According to SOGGA11-X, tetragonal LiAlO2 (lithium aluminium oxide) in I-42d, No. 122 (I-42d-type ordering) has a calculated VBM–CBM gap of 9.24 eV.
According to HSE06+D3(BJ), TaSn3S2Se6 in P3m1 (at 4.5 GPa) has a calculated VBM–CBM gap of 0.00 eV.